Relaxed structures from a DFT study of Ti(N(CH3)2)4 adsorbed on Si/Ti-terminated Ti5Si3(0001)

They can include metastable forms and reference structures, such as a clean host or a free molecule. Learned potentials proposed many of the starting structures, and made any amorphous part.

A slab (C8H24N4Si36Ti55, net moment 1.4 μB), relaxed in rev-vdW-DF2 with the first 48 atoms held:
127
Lattice="12.894 0 0 -6.447 11.1665 0 0 0 27.5" pbc="T T F"
Si 6.447 0.807 6
Si 2.525 1.458 6
Si 10.369 1.458 6
Ti 0 1.858 6
Ti 4.838 2.793 6
Ti 8.056 2.793 6
Si 0 4.529 6
Si 3.922 5.18 6
Si 8.972 5.18 6
Ti 6.447 5.58 6
Ti -1.609 6.515 6
Ti 1.609 6.515 6
Si 6.447 8.251 6
Si -2.525 8.902 6
Si 2.525 8.902 6
Ti 0 9.303 6
Ti -4.838 10.237 6
Ti 4.838 10.237 6
Ti 4.298 0 7.276
Ti 8.596 0 7.276
Ti -2.149 3.722 7.276
Ti 2.149 3.722 7.276
Ti -4.298 7.444 7.276
Ti 4.298 7.444 7.276
Ti 1.609 0.929 8.552
Ti 11.285 0.929 8.552
Ti 6.447 1.864 8.552
Si 3.922 2.264 8.552
Si 8.972 2.264 8.552
Si 0 2.915 8.552
Ti 4.838 4.651 8.552
Ti 8.056 4.651 8.552
Ti 0 5.586 8.552
Si -2.525 5.987 8.552
Si 2.525 5.987 8.552
Si 6.447 6.637 8.552
Ti -1.609 8.373 8.552
Ti 1.609 8.373 8.552
Ti 6.447 9.308 8.552
Si -3.922 9.709 8.552
Si 3.922 9.709 8.552
Si 0 10.36 8.552
Ti 4.298 0 9.829
Ti 8.596 0 9.829
Ti -2.149 3.722 9.829
Ti 2.149 3.722 9.829
Ti -4.298 7.444 9.829
Ti 4.298 7.444 9.829
Ti 4.868 2.811 11.035
Ti 8.028 2.809 11.037
Ti 6.447 5.551 11.039
Si 2.567 1.482 11.113
Si 10.328 1.481 11.112
Ti 0 1.829 11.099
Si 0 4.509 11.061
Ti -1.574 6.536 11.058
Ti 1.573 6.536 11.057
Si 6.447 8.205 11.114
Si -2.543 8.913 11.062
Si 2.542 8.913 11.062
Ti 0 9.265 11.061
Ti -4.863 10.253 11.097
Ti 4.863 10.252 11.097
Si 6.447 0.772 11.174
Si 3.888 5.199 11.178
Si 9.005 5.198 11.176
Ti -2.079 3.727 12.524
Ti 2.078 3.728 12.526
Ti -4.259 7.499 12.525
Ti 4.259 7.499 12.526
Ti -2.174 11.108 12.526
Ti 2.174 11.108 12.527
Ti 0 5.57 13.449
Ti -1.622 8.38 13.447
Ti 1.622 8.38 13.447
Ti 1.612 0.93 13.473
Ti 11.282 0.93 13.473
Si 3.915 2.265 13.506
Si 8.979 2.263 13.513
Si 6.446 6.655 13.522
Ti 6.447 9.31 13.472
Si -2.488 6.005 13.595
Si 2.489 6.004 13.595
Si 0 10.321 13.606
Ti 6.45 1.91 13.712
Ti 4.879 4.629 13.727
Ti 8.019 4.634 13.718
Si -0.001 2.858 13.76
Si -3.968 9.737 13.756
Si 3.969 9.737 13.755
H 4.394 1.176 15.912
N 6.47 1.703 15.925
N 4.63 4.741 15.867
N 8.272 4.783 15.851
H 7.815 0.051 16.003
H 9.677 3.174 15.991
H -3.829 6.756 15.957
H 3.556 6.565 16.061
H 5.311 6.762 16.083
H 8.59 1.626 16.214
H 3.545 2.921 16.158
Ti 6.461 3.763 16.166
H 2.564 4.388 16.236
H 7.315 6.673 16.183
H -0.95 11.007 16.245
H -2.554 4.769 16.341
C 5.32 0.914 16.435
C 4.496 6.108 16.418
C 8.256 6.155 16.409
C 7.693 1.05 16.458
C 3.546 3.959 16.505
C 9.447 4.13 16.472
H 5.175 1.049 17.522
H 4.46 6.08 17.519
H 8.415 6.129 17.499
H 7.639 0.92 17.553
H 3.657 3.979 17.606
H 9.277 3.978 17.556
N 6.459 3.999 18.14
H 6.423 6.126 18.285
H 6.466 1.924 18.615
C 6.44 5.233 18.915
C 6.465 2.904 19.098
H 5.552 5.267 19.579
H 7.33 5.299 19.575
H 5.576 2.95 19.76
H 7.357 2.954 19.756

A slab (C8H24N4Si36Ti55, net moment 2.2 μB), relaxed in rev-vdW-DF2 with the first 48 atoms held:
127
Lattice="12.894 0 0 -6.447 11.1665 0 0 0 27.5" pbc="T T F"
Si 6.447 0.807 6
Si 2.525 1.458 6
Si 10.369 1.458 6
Ti 0 1.858 6
Ti 4.838 2.793 6
Ti 8.056 2.793 6
Si 0 4.529 6
Si 3.922 5.18 6
Si 8.972 5.18 6
Ti 6.447 5.58 6
Ti -1.609 6.515 6
Ti 1.609 6.515 6
Si 6.447 8.251 6
Si -2.525 8.902 6
Si 2.525 8.902 6
Ti 0 9.303 6
Ti -4.838 10.237 6
Ti 4.838 10.237 6
Ti 4.298 0 7.276
Ti 8.596 0 7.276
Ti -2.149 3.722 7.276
Ti 2.149 3.722 7.276
Ti -4.298 7.444 7.276
Ti 4.298 7.444 7.276
Ti 1.609 0.929 8.552
Ti 11.285 0.929 8.552
Ti 6.447 1.864 8.552
Si 3.922 2.264 8.552
Si 8.972 2.264 8.552
Si 0 2.915 8.552
Ti 4.838 4.651 8.552
Ti 8.056 4.651 8.552
Ti 0 5.586 8.552
Si -2.525 5.987 8.552
Si 2.525 5.987 8.552
Si 6.447 6.637 8.552
Ti -1.609 8.373 8.552
Ti 1.609 8.373 8.552
Ti 6.447 9.308 8.552
Si -3.922 9.709 8.552
Si 3.922 9.709 8.552
Si 0 10.36 8.552
Ti 4.298 0 9.829
Ti 8.596 0 9.829
Ti -2.149 3.722 9.829
Ti 2.149 3.722 9.829
Ti -4.298 7.444 9.829
Ti 4.298 7.444 9.829
Ti 6.457 5.528 11.048
Si 6.445 0.763 11.088
Si 2.541 1.474 11.077
Si 10.328 1.479 11.096
Ti -0.01 1.845 11.074
Ti 4.85 2.791 11.077
Ti 8.018 2.806 11.072
Si 0.004 4.505 11.075
Si 3.9 5.186 11.08
Ti 1.603 6.523 11.071
Ti -1.568 6.553 11.065
Si 2.555 8.918 11.078
Ti 0.004 9.259 11.08
Ti -4.893 10.257 11.052
Ti 4.864 10.261 11.081
Si 9.015 5.194 11.158
Si 6.435 8.207 11.172
Si -2.56 8.936 11.163
Ti 4.294 0.03 12.53
Ti -2.118 3.709 12.526
Ti 2.147 3.721 12.537
Ti 4.257 7.439 12.529
Ti -4.291 7.457 12.451
Ti 2.146 11.14 12.538
Ti 1.552 0.928 13.418
Ti 11.32 0.919 13.448
Ti 4.861 4.63 13.433
Ti 0.005 5.633 13.417
Ti 1.608 8.366 13.448
Ti 6.447 1.855 13.459
Si -2.526 5.992 13.53
Si 6.453 6.622 13.485
Si -3.974 9.741 13.528
Si 8.972 2.26 13.609
Si -0.018 10.331 13.647
Si 3.938 2.28 13.692
Si 0.004 2.904 13.699
Ti 8.095 4.691 13.694
Si 2.503 5.987 13.69
Si 3.964 9.724 13.667
Ti -1.726 8.382 13.761
Ti 6.483 9.2 13.778
H 6.703 3.93 14.938
H -0.478 7.531 15.119
Ti 8.604 7.389 15.63
N 8.349 5.17 15.731
N -2.353 8.458 15.775
N 6.815 8.68 15.84
H -2.887 10.516 15.803
C 7.095 4.481 15.931
H 5.357 7.113 15.983
H -2.478 4.861 16.078
C -1.152 7.699 16.074
H 6.246 5.119 16.214
H -4.958 10.455 16.231
H 9.422 3.425 16.333
H 4.733 8.739 16.291
H -1.337 6.681 16.446
C 5.602 8.077 16.45
C -2.368 9.786 16.438
C 9.451 4.518 16.474
H 7.182 3.633 16.63
H -1.339 10.159 16.57
H -0.465 8.233 16.75
C 7.105 9.881 16.656
H 6.219 10.544 16.687
H -2.867 9.751 17.419
H 5.726 7.951 17.538
H 9.396 4.75 17.55
N -4.106 7.239 17.61
H 6.889 6.273 17.706
H -5.531 9.594 17.694
H -2.185 7.993 18.157
C 7.716 6.584 18.348
C -3.067 7.522 18.587
H 8.083 5.682 18.881
H -2.738 6.585 19.086
H 7.298 7.255 19.125
H -3.446 8.185 19.393

A slab (C8H24N4Si36Ti55, net moment 1.8 μB), relaxed in rev-vdW-DF2 with the first 48 atoms held:
127
Lattice="12.894 0 0 -6.447 11.1665 0 0 0 27.5" pbc="T T F"
Si 6.447 0.807 6
Si 2.525 1.458 6
Si 10.369 1.458 6
Ti 0 1.858 6
Ti 4.838 2.793 6
Ti 8.056 2.793 6
Si 0 4.529 6
Si 3.922 5.18 6
Si 8.972 5.18 6
Ti 6.447 5.58 6
Ti -1.609 6.515 6
Ti 1.609 6.515 6
Si 6.447 8.251 6
Si -2.525 8.902 6
Si 2.525 8.902 6
Ti 0 9.303 6
Ti -4.838 10.237 6
Ti 4.838 10.237 6
Ti 4.298 0 7.276
Ti 8.596 0 7.276
Ti -2.149 3.722 7.276
Ti 2.149 3.722 7.276
Ti -4.298 7.444 7.276
Ti 4.298 7.444 7.276
Ti 1.609 0.929 8.552
Ti 11.285 0.929 8.552
Ti 6.447 1.864 8.552
Si 3.922 2.264 8.552
Si 8.972 2.264 8.552
Si 0 2.915 8.552
Ti 4.838 4.651 8.552
Ti 8.056 4.651 8.552
Ti 0 5.586 8.552
Si -2.525 5.987 8.552
Si 2.525 5.987 8.552
Si 6.447 6.637 8.552
Ti -1.609 8.373 8.552
Ti 1.609 8.373 8.552
Ti 6.447 9.308 8.552
Si -3.922 9.709 8.552
Si 3.922 9.709 8.552
Si 0 10.36 8.552
Ti 4.298 0 9.829
Ti 8.596 0 9.829
Ti -2.149 3.722 9.829
Ti 2.149 3.722 9.829
Ti -4.298 7.444 9.829
Ti 4.298 7.444 9.829
Si 2.535 1.464 11.048
Ti -0.008 1.804 11.028
Ti 1.578 6.527 11.04
Ti -0.005 9.264 11.03
Ti -4.887 10.256 11.032
Si 6.445 0.756 11.11
Si 10.34 1.471 11.074
Ti 4.862 2.806 11.105
Ti 8.023 2.802 11.092
Si 3.881 5.202 11.106
Si 8.994 5.193 11.091
Ti 6.438 5.546 11.091
Ti -1.584 6.529 11.113
Si 6.443 8.218 11.078
Si 2.547 8.914 11.121
Ti 4.857 10.249 11.076
Si 0.002 4.478 11.199
Si -2.567 8.929 11.198
Ti 8.623 0.019 12.53
Ti 4.252 0.087 12.518
Ti 2.205 3.645 12.517
Ti 10.698 3.707 12.532
Ti 8.562 7.414 12.537
Ti 4.319 7.456 12.532
Ti 1.611 0.929 13.431
Ti 11.264 0.919 13.445
Ti 6.428 9.294 13.448
Ti 6.446 1.854 13.475
Si -0.003 2.857 13.513
Ti 4.82 4.659 13.477
Ti 8.055 4.652 13.468
Si 2.508 5.976 13.543
Ti 1.508 8.316 13.499
Si -3.973 9.733 13.525
Si -0.019 10.359 13.508
Si 8.926 2.281 13.726
Si -2.517 5.994 13.692
Si 6.436 6.592 13.72
Si 3.933 9.716 13.659
Si 3.976 2.296 13.788
Ti -0.005 5.52 13.786
Ti -1.648 8.401 13.792
H 1.218 9.124 15.499
N 0.059 5.038 15.847
H -1.811 3.995 15.901
H -3.781 7.65 15.95
H 2.657 8.049 15.902
N -1.923 8.714 15.865
H -0.376 2.973 16.106
H 1.78 3.814 16.094
H -3.918 9.416 16.106
H 2.101 5.563 16.217
H -0.39 10.168 16.243
H -2.047 10.808 16.213
C 1.794 8.616 16.313
C -0.815 3.959 16.357
Ti -0.686 7.001 16.397
C -3.301 8.538 16.379
C 1.379 4.777 16.464
C -1.425 9.946 16.519
H 9.626 5.367 16.618
H 2.212 9.458 16.902
N 0.912 7.782 17.103
H -0.902 4.023 17.456
H -3.297 8.463 17.48
H 1.283 4.703 17.565
H -1.485 9.85 17.621
C -3.087 5.642 17.668
N -1.865 6.418 17.806
H 8.931 6.221 18.019
H 2.555 6.982 18.174
H 9.85 4.709 18.263
C 1.549 7.408 18.355
H 0.965 6.652 18.896
H 1.675 8.289 19.015
C -1.724 6.918 19.163
H -0.899 7.638 19.246
H -2.648 7.438 19.488
H -1.544 6.096 19.886

A slab (C8H24N4Si36Ti55, net moment 1.3 μB), relaxed in rev-vdW-DF2 with the first 48 atoms held:
127
Lattice="12.894 0 0 -6.447 11.1665 0 0 0 27.5" pbc="T T F"
Si 6.447 0.807 6
Si 2.525 1.458 6
Si 10.369 1.458 6
Ti 0 1.858 6
Ti 4.838 2.793 6
Ti 8.056 2.793 6
Si 0 4.529 6
Si 3.922 5.18 6
Si 8.972 5.18 6
Ti 6.447 5.58 6
Ti -1.609 6.515 6
Ti 1.609 6.515 6
Si 6.447 8.251 6
Si -2.525 8.902 6
Si 2.525 8.902 6
Ti 0 9.303 6
Ti -4.838 10.237 6
Ti 4.838 10.237 6
Ti 4.298 0 7.276
Ti 8.596 0 7.276
Ti -2.149 3.722 7.276
Ti 2.149 3.722 7.276
Ti -4.298 7.444 7.276
Ti 4.298 7.444 7.276
Ti 1.609 0.929 8.552
Ti 11.285 0.929 8.552
Ti 6.447 1.864 8.552
Si 3.922 2.264 8.552
Si 8.972 2.264 8.552
Si 0 2.915 8.552
Ti 4.838 4.651 8.552
Ti 8.056 4.651 8.552
Ti 0 5.586 8.552
Si -2.525 5.987 8.552
Si 2.525 5.987 8.552
Si 6.447 6.637 8.552
Ti -1.609 8.373 8.552
Ti 1.609 8.373 8.552
Ti 6.447 9.308 8.552
Si -3.922 9.709 8.552
Si 3.922 9.709 8.552
Si 0 10.36 8.552
Ti 4.298 0 9.829
Ti 8.596 0 9.829
Ti -2.149 3.722 9.829
Ti 2.149 3.722 9.829
Ti -4.298 7.444 9.829
Ti 4.298 7.444 9.829
Ti 8.002 2.813 11.046
Ti 4.885 10.28 11.049
Si 2.563 1.481 11.09
Ti 0.008 1.82 11.076
Ti 4.867 2.821 11.074
Si -0.002 4.49 11.083
Si 3.885 5.204 11.087
Si 8.987 5.197 11.077
Ti 6.439 5.572 11.078
Ti -1.598 6.516 11.074
Ti 1.57 6.532 11.077
Si 6.453 8.231 11.073
Si -2.548 8.91 11.077
Ti 0.012 9.25 11.069
Ti -4.842 10.251 11.071
Si 6.434 0.766 11.156
Si 10.334 1.493 11.184
Si 2.573 8.917 11.169
Ti 2.139 11.164 12.446
Ti 2.139 3.731 12.535
Ti -2.143 3.767 12.53
Ti 4.335 7.432 12.528
Ti 8.592 7.443 12.537
Ti -2.176 11.148 12.527
Ti 1.591 0.909 13.446
Ti 8.019 4.641 13.428
Ti -0.004 5.601 13.446
Ti -1.581 8.348 13.422
Ti 6.464 9.358 13.412
Si 8.957 2.268 13.489
Ti 4.836 4.653 13.455
Si 3.943 9.737 13.501
Si 0.001 10.349 13.54
Si 3.924 2.264 13.619
Si -0.008 2.89 13.639
Si 2.517 6.011 13.639
Ti 6.469 1.802 13.709
Si -2.513 6.008 13.698
Si 6.453 6.617 13.704
Si -3.94 9.71 13.693
Ti 11.189 0.941 13.805
Ti 1.671 8.459 13.756
H 6.5 3.372 14.972
H 0.338 7.793 15.122
H 12.346 0.031 15.337
Ti 8.533 0.009 15.617
N 6.736 1.32 15.744
N 10.481 1.049 15.797
H 4.151 8.499 15.8
N 2.081 8.961 15.762
C 6.743 2.749 15.964
H -1.361 2.874 16.145
H 9.781 3.043 16.067
C 0.84 8.274 16.075
H -0.96 10.814 16.111
C 11.619 0.237 16.218
H 4.688 1.206 16.336
H 7.703 3.172 16.291
C 10.584 2.387 16.428
C 3.257 8.344 16.42
C 5.638 0.668 16.491
H 3.122 7.254 16.51
H 0.049 8.922 16.479
H 5.936 3.078 16.639
H 4.891 10.411 16.592
H 0.988 7.399 16.729
H 12.248 0.753 16.962
H 3.436 8.768 17.422
H 10.547 2.311 17.526
H 5.864 0.624 17.569
N 1.909 11.06 17.601
H 8.504 2.017 17.688
H 1.563 9.027 18.152
C 8.359 1.151 18.336
C 1.603 10.029 18.576
H 7.405 1.302 18.884
H 9.164 1.165 19.099
H 0.622 10.225 19.06
H 2.354 10.02 19.394
